Calculated properties

In experiments on SiC (F-43m), the band gap is 2.2 eV (3C, bulk). When 3C-SiC is calculated with rev-vdW-DF2, the calculated bandgap is 1.6 eV.

Experimentally, CdS (P63mc) has a thermal conductivity of 0.16 W/(cm K) (wurtzite, 298 K), a thermal conductivity of 14 W/(m K) (greenockite, in the basal plane) and a thermal conductivity of 0.2 W/(cm K) (wurtzite, along c). When wurtzite CdS [P63mc] is calculated with PET-OMat-S (machine-learned potential), the minimum optical phonon frequency ω_min at the Γ point (imaginary modes negative) is 43.92 cm^-1, the orientation-averaged phonon thermal conductivity at 300 K is 15.18 W m-1 K-1, the phonon thermal conductivity perpendicular to the c-axis at 300 K is 14.45 W m-1 K-1, the lattice contribution to the c-axis thermal conductivity at 300 K is 16.65 W m-1 K-1 and the average κL at 300 K (isotopically pure) is 15.89 W m-1 K-1.

We ran PBE+SOC on CsAu [Pm-3m] (+0.8% biaxial strain in the (110) plane) and found that its calculated direct gap Eg,dir is 0.981 eV.

When ZrTiC [R3m] is calculated with DFT (r2SCAN), the average volume per atom is 15 Å³/atom.

Experiment gives unstrained AlAs (F-43m) a band gap of 2.16 eV (298 K). We ran DFT-PBEsol on zinc-blende AlAs [F-43m] (-0.5% uniaxial strain along [111]) and found that its calculated bandgap is 1.3 eV.

We ran DFT (r2SCAN) on HgSrO2 [R-3m] (-0.75% biaxial strain in the (0001) plane) and found that its calculated bandgap is 2.7 eV.

Experimentally, ZnO (wurtzite, P63mc) at ambient pressure has a band gap of 3.2 eV. When zincite (ZnO) (at 2 GPa) is calculated with HSE06@PBE, the calculated direct gap Eg,dir is 2.599 eV.

As measured, HgNa2O2 (I4/mmm) has a = 3.42 Å. We ran DFT-PBEsol on HgNa2O2 [I4/mmm] and found that its mass density is 5.995 g/cm3, its mean nearest-neighbour (NN) spacing is 2.127 Å, its cell parameter a is 3.400 Å, its lattice parameter c is 13.35 Å and its average Na-site bond length (5 nearest neighbors) is 2.412 Å.